DFT results

AlBNAs [No. 156] by optB88-vdW => density of electronic states g(E) within roughly 0.4 eV on either side of the Fermi level 0.182 states/eV per atom
Ni2Se3S [No. 12], +0.75% biaxial strain in the (010) plane by LDA => density of electronic states g(E) within roughly 0.4 eV on either side of the Fermi level 0.494 states/eV per atom
Ir4Pt6Ni2CuAu3 [No. 1], at 3 GPa by r2SCAN => density of electronic states g(E) within roughly 0.4 eV on either side of the Fermi level 1.058 states/eV per atom
NiPtTe10 [No. 12], +1% biaxial strain in the (001) plane by PBEsol => density of electronic states g(E) within roughly 0.4 eV on either side of the Fermi level 0.444 states/eV per atom, strain-induced change in total energy 1.480 meV per atom, mean in-plane stress σ∥ (positive = tensile) 0.811 GPa
Al2BN2As [P3m1], on the lattice of Al2BN2P by HSE06 => density of electronic states g(E) within roughly 0.4 eV on either side of the Fermi level 0.110 states/eV per atom
Ta6Pd7 [R-3m], on the lattice of Ta6Ni7 by r2SCAN => density of electronic states g(E) within roughly 0.4 eV on either side of the Fermi level 0.762 states/eV per atom, Voigt–Reuss–Hill shear modulus 156.3 GPa, Hill Young's modulus EH 422.5 GPa, elastic tensor component C11 771.4 GPa, elastic tensor component C12 366.3 GPa, elastic tensor component C13 317.9 GPa
RuCu3Al8 [C222], +1.2% biaxial strain in the (010) plane by LDA => density of electronic states g(E) within roughly 0.4 eV on either side of the Fermi level 0.411 states/eV per atom
FeNbF6 [No. 225], no spin by vdW-DF2 => density of electronic states g(E) within roughly 0.4 eV on either side of the Fermi level 1.409 states/eV per atom